Simulation summary

According to ωB97M-V//ωB97X-D3(BJ), gaseous CoOI2 (name: diiodooxocobalt) (remark: not checked against measurements; spin-contaminated; not a one-electron transition, so may not be a spectrum's first strong band; probably a little low, as the bonds to iodine come out too short) has an E(neutral) − E(anion) at the anion's equilibrium geometry of 4.80 eV.
According to r2SCAN+rVV10, SiMe2Cl2 adsorbed on α-quartz SiO2(0001) with 9.7 geminal silanols per nm² (adsorbed without dissociation, 0.70/nm²) has a shortest adsorbate-surface Cl(ads)···Si(surf) contact (non-bonded) of 3.74 angstrom and a maximum change in Si–Cl bond length upon adsorption of 0.011 angstrom.
According to PBE0-D4//rev-vdW-DF2, solid Ga(py)I3 (molecular crystal in the P-1 structure, primitive cell of 2 formula units) (remark: the same calculation in rev-vdW-DF2 missed its lab check on differences between like compounds; melting and decomposition are ignored; this method overstates metal-organics' vapor pressures, on average over tenfold; a very soft mode may overstate the entropy and pressure) has a log10 vapour pressure (Pa) at 25 °C of -6.8, a log10 vapour pressure (Pa) at 125 °C of -1.1, a log10 vapour pressure (Pa) at 175 °C of 0.7, a log10 vapour pressure (Pa) at 225 °C of 2.2 and a solid–vapour equilibrium temperature at 1 Torr of 496 K.
At the ωB97M-V//r2SCAN+rVV10 level, the reaction HfCl4 → HfCl3* + Cl* at a full inhibitor layer of benzenethiol (bound by PhSH + OH* → C6H5S* + H2O; 4.2 per nm²), less one molecule per cell, on amorphous HfO2 with 6.7 OH per nm² (1.19 nm² cell) (remark: not checked against measurements; one patch of a glass that a learned potential made; the top may be a constrained point on the way into the layer) shows a TS energy relative to separated reactants of -0.72 eV, an activation barrier from the adsorbed state of 0.89 eV and a shift of the transition-state energy by the inhibitor, inhibited less uninhibited surface, each at its best site of 1.82 eV.